Computed values

crystal, space group, system, method, remark, result
As2GeLa4, I-42d, "lead substituting for germanium (Pb_Ge), site fraction 1/4", r2SCAN, -, electronic DOS in a window of about ±0.4 eV centered on the Fermi energy 0.769 states/eV per atom
BaSiSnSrZn2, P3m1, -, MACE-MPA-0 (machine-learned potential), without LO-TO splitting, ω_max(Γ) 197 cm⁻¹
Al2Pt3, P63/mmc, "(10-11) surface plane, 8.8 Å thick", HSE06, -, electronic DOS in a window of about ±0.2 eV centered on the Fermi energy 0.239 states/eV per atom
2H-AsIn, -, "mercury substituting for indium (Hg_In), site fraction 1/18", PBEsol, doubtful, substitutional energy 1.1 eV
Zn6S5Se, P31m, "neutral Zn vacancy (site 1 of 3), 36-atom cell", r2SCAN, -, mean outward NN displacement Δr around the defect -0.024 Å; displacement d_max of the most displaced host atom 0.072 Å
Al3Ge2La3Rh, P-62m, "(10-10) surface plane, 18.7 Å thick", r2SCAN+D3(BJ)-ATM+SOC, doubtful: it includes the strain energy of another functional's geometry, surface formation energy 1.1 J/m²
CaYPt4Sn2, P-6m2, -, PET-MAD-S 1.6 (machine-learned potential), -, compression modulus 104 GPa
F8Fe2Hf, I-42m, -, PET-OMat-S (machine-learned potential), -, mean atomic volume 12 Å³/atom
AlB2-type B2Y, -, "(10-11) surface plane, 20.5 Å thick", r2SCAN+D3(BJ), -, work function 3.2 eV
S4Sn3Te4Ti, C2, "niobium substituting for tin (Nb_Sn) (next to 2 S and 4 Te), site fraction 1/6", HSE06, -, substitutional energy -1.7 eV
HfS2Se2Ta, -, "vanadium substituting for hafnium in a sheet, site fraction 1/6", HSE06, -, calculated width of the largest electronic gap close to EF 0.606 eV; calculated HOMO-LUMO gap 0.606 eV; total spin magnetic moment of the cell 1 Bohr magnetons; largest on-site spin moment 2.312 Bohr magnetons
Be2PbSb4Sn, I-4, -, vdW-DF2, -, electronic DOS in a window of about ±0.4 eV centered on the Fermi energy 0.186 states/eV per atom; mixing energy relative to BeSnSb2 and BePbSb2 in the I-42d structure 1.780 meV per atom
Ba3Cu3Si2, R-3m, "neutral barium antisite on the copper site (Ba_Cu), periodic cell with 32 atoms", BEEF-vdW, -, electronic DOS in a window of about ±0.4 eV centered on the Fermi energy 0.512 states/eV per atom
Fe2GeSi, P4/mmm, -, rMS-RPBEl, -, mean atomic volume 11 Å³/atom
Al4PdSi, I41/amd, "neutral silicon vacancy (V_Si), periodic cell with 48 atoms", LDA, -, electronic DOS in a window of about ±0.4 eV centered on the Fermi energy 0.300 states/eV per atom
Cd4HgS6Zn, P3m1, "neutral cadmium vacancy (V_Cd) (site 4 of 4), periodic cell with 36 atoms", HSE06, -, calculated width of the largest electronic gap close to EF 1.546 eV; calculated HOMO-LUMO gap 0.000 eV
As7PSc3Y5, R3m, -, PBEsol, -, formation energy -1.5 eV per atom
Y2IrAl3, P63/mmc, -, optB88-vdW, -, electronic DOS in a window of about ±0.4 eV centered on the Fermi energy 0.582 states/eV per atom
AsClTe, P3m1, -, r2SCAN+D3(BJ), -, calculated energy band gap 1.3 eV
Mg14SiSb, P-6m2, "neutral Mg vacancy (next to 12 Mg), 32-atom cell, from the pure elements", r2SCAN, -, ΔEf 1.0 eV
AuNaO2, Cmcm, -, HSE06, -, unit cell dimension a 3.696 Å; unit cell dimension b 11.25 Å; c 5.865 Å; density ρ 6.860 g/cm³; mean NN distance 2.086 Å; shortest interatomic contact 1.986 Å
BaOsF6, R-3, -, SevenNet-l3i5+D3(BJ) (machine-learned potential), -, G_VRH 21.36 GPa; VRH Young's modulus 55.06 GPa; single-crystal elastic constant C11 74.75 GPa; single-crystal elastic constant C12 28.10 GPa; single-crystal elastic constant C13 22.66 GPa; single-crystal elastic constant C33 96.33 GPa
Ag2BrCl, Fmm2, "(100) surface plane, 16.8 Å thick", HSE06, -, E_vac − E_CBM 4.0 eV
Ag2Au5In3, C2/c, "(001) surface plane, 10.3 Å thick", r2SCAN, -, z_max − z_min of the slab's atomic positions 8.993 Å